First-principles data

| Compound | Case | Method | Remark | Result |
|---|---|---|---|---|
| Ir(111) with a terrace Br coverage of 1.0 nm⁻² | etch step *IrBr2 + *Br → IrBr3(g) (the Ir is an adatom, and takes Br from the terrace), lateral cell area of 1.02 nm² | rev-vdW-DF2//r2SCAN+rVV10 | not checked against measurements; the open-shell product is less sure | reaction energy to the separated products 4.82 eV; E_des of the product from its lowest-energy adsorbed state found 4.84 eV |
| the reaction Ru(tmm)(CO)3* → Ru(tmm)(CO)2* + CO* on Ru(10-11) | tmm: trimethylenemethane | rev-vdW-DF2 | this method puts whole depositions too far uphill | reaction energy with each species adsorbed separately -0.86 eV |
| a-Si3N4 surface at coverages of 4.3 nm⁻² for NH2 and 4.3 nm⁻² for NH | etch step (*N)2(*NH)SiF + HF(g) + H2O(g) → (*N)(*NH)SiF2 + *NH + H2O(g) (HF breaking the Si-N back bond (to *N), with H2O as the proton's relay), attack on the 1.78 Å bond of the Si with pre-reaction bonds to F (1.61 Å) and N (1.70, 1.78, 1.82 Å), in a cell of 1.16 nm² | HSE06-D3(BJ)//r2SCAN+rVV10 | not checked against measurements; its edge-sharing tetrahedra may be unusually reactive; one patch of a glass that a learned potential made; one site of one small amorphous model; the surface is metastable, as it has a lower form | reaction energy from separated reactants to separated products -1.21 eV; final-state energy relative to the separated reactants (products still adsorbed) -1.76 eV |
| surface step RuO2(ads) → RuO(ads) + O(ads) on CsCl-structured RuSi(110) with mixed Ru/Si termination | - | rev-vdW-DF2 | this method puts whole depositions too far uphill; the surface itself rearranges | reaction energy with each species adsorbed separately 0.57 eV |